Simulation summary

- NbTaCN (Pmm2), +3% strain applied along the [010] axis: DFT (r2SCAN) lattice constant a 2.856 angstrom, lattice parameter b 3.097 angstrom, c 5.131 angstrom, theoretical density 10.97 g/cm3, mean NN distance 2.237 angstrom, smallest first-neighbour distance of niobium 2.233 angstrom